According to PBEsol, Nb3NaO6 (Immm) has a direction-averaged CLTE (PBEsol, full QHA, T = 300 K) of 7.6 ppm/K and a degree of compensation of positive thermal expansion by NTE modes at T = 300 K, calculated with PBEsol of 0.0 %.

At the r2SCAN level, Zr4HfSb4 (Cmcm) shows a density ρ of 8.60 g/cc, a crystal binding energy relative to isolated atoms of 5.08 eV per atom and a density of states at the Fermi level of 0.73 per eV per atom.

At the r2SCAN+D4 level, CO2Cl2 (C2/m) shows a volume of 20.4 A^3/atom.

According to the learned potential PET-OMATPES, at its own relaxed structure and not DFT's, Ni2Ca5O8 (Immm) has an equilibrium volume predicted by a machine-learned interatomic potential of 12.94 A^3/atom, a MLFF-predicted E_form after MLFF relaxation of -2.414 eV per atom and a machine-learned force field energy above the hull of competing phases at MLFF-optimised geometries of 103 meV per atom.

According to HSE06, SnTl2F6 (P-3m1) has a calculated direct band gap of 5.55 eV.

At the r2SCAN level, CsRbTlCl3 (I4/mmm) shows a formation energy of -1.86 eV per atom.

According to r2SCAN, ZnLi2O2 (P3221) has a volume of 9.2 A^3/atom.

At the r2SCAN level, Fe2PbNaO6 (Pc) shows a formation energy of -1.38 eV per atom.

At the a study of an altermagnet's splitting in HSE06 (with r2SCAN+U+rVV10's k-mesh correction) level, CoCO3 (R-3c) shows a mean AM spin splitting at the HSE06 level of 0.048 eV.

At the r2SCAN level, BiIrBaF (P4/nmm) shows a formation energy of -1.72 eV per atom.

At the HSE06 level, IrAsP (P21/c) shows a calculated bandgap of 1.33 eV.

According to PBE0, YbBrF (P4/nmm) has a calculated bandgap of 3.59 eV.

At the HSE06 level, PtBS3 (R-3) shows a calculated direct band gap of 1.54 eV.

At the r2SCAN level, ZnAu4RhLa3 (Amm2) (no spin) shows a modulus of rigidity of 17 GPa and a Young's modulus of 47 GPa.

According to G₀W₀@r2SCAN, NaCaSb (F-43m) (start: r²SCAN) has a minimum direct G0W0 band gap (r2SCAN starting point) of 2.97 eV and an energy difference between the lowest direct and fundamental quasiparticle gaps (G₀W₀, r²SCAN starting point) of 0.24 eV.

At the HSE06 level, KCoF4 (R3m) shows a total magnetic moment per atom of 0.00 Bohr magnetons per atom.

At the r2SCAN level, ordered Cs0.5Rb1.5O (R-3m) shows a total magnetic moment per atom of 0.00 Bohr magnetons per atom.

According to r2SCANh, ordered In0.5Al0.5P (P-4m2) has a total magnetic moment per atom of 0.00 Bohr magnetons per atom.

At the r2SCAN level, RuAgCl6 (R-3) shows a calculated bandgap of 0.40 eV.

At the r2SCAN level, CuTlBr4 (P4/m) shows a density ρ of 4.84 g/cc, an E_hull (compound itself excluded from the hull) of 152 meV per atom and a crystal binding energy relative to isolated atoms of 2.33 eV per atom.

At the PBE level, Pt2CoFe3 (P4/mmm) shows a maximum atomic magnetic moment μ_max of 3.02 Bohr magnetons, a magnetic polarization J of 0.63 T, an absolute spin polarisation at the Fermi level of 13 % and an energy of the lowest non-ferromagnetic order relative to the ferromagnetic state of -1 meV per magnetic atom.

At the r2SCAN level, Na2MgH4 (Cmce) shows a total magnetic moment per atom of 0.00 Bohr magnetons per atom.

At the r2SCAN level, Ga2CrReO8 (Cmmm) shows a density ρ of 6.76 g/cc and a crystal binding energy relative to isolated atoms of 5.23 eV per atom.

According to r2SCANh, TiCu4S4 (I-42m) has a total magnetic moment per atom of 0.00 Bohr magnetons per atom.

According to PBE, Zr2Be4H3 (P-6m2) has a density ρ of 4.45 g/cc, an E_hull (compound itself excluded from the hull) of 103 meV per atom, a crystal binding energy relative to isolated atoms of 4.09 eV per atom and a density of states at the Fermi level of 0.24 per eV per atom.

According to r2SCAN, Na3MnCO3As (P21) has a formation energy of -1.44 eV per atom.

At the r2SCAN+rVV10 level, NaKAs2Te2O12 (P312) shows a volume of 13.2 A^3/atom.

At the HSE06 level, ordered InSb0.75P0.25 (Pmm2) shows a calculated bandgap of 0.27 eV.

At the r2SCAN level, PbSrLi2O4 (I-42m) shows a formation energy of -1.95 eV per atom.

At the r2SCAN level, iron (Im-3m) (no spin) shows a formation energy of 1.06 eV per atom.

According to r2SCAN, EuVO2N (P4/mmm) has a K0 of 202 GPa.

At the LDA level, lead hexacyanoferrate(II) (P-3) (compare: mixture) shows a LDA equilibrium volume of 15.34 A^3/atom and an E_form calculated within the LDA of 0.176 eV per atom.